DFT results

According to hybrid DFT (HSE06), an interstitial F atom in monoclinic hafnium oxide [P21/c, no. 14] (charge -1) has a F self-force constant along the softest principal axis of 4.4 eV/Å², an on-site force constant of F along the intermediate principal axis of 11.8 eV/Å² and a F self-force constant along the stiffest principal axis of 16.4 eV/Å².